## self-trapped hole center in the peroxide configuration (q = +2) in a low-density (5.53 g/cm³) a-InGaZnO4 model, charge +2, as a peroxide ion, with O bonded to Zn at 1.99 Å, Zn at 2.04 Å, and O bonded to Zn at 2.07 Å, In at 2.17 Å
DFT (r2SCAN) results
remark: a learned potential made the glass; the holes would rather be in the valence band
d(O–O): 1.512 Å
highest defect-mode frequency in the harmonic, fixed-host approximation: 804 cm-1
avg. Bader charge per atom of that O: -0.69 e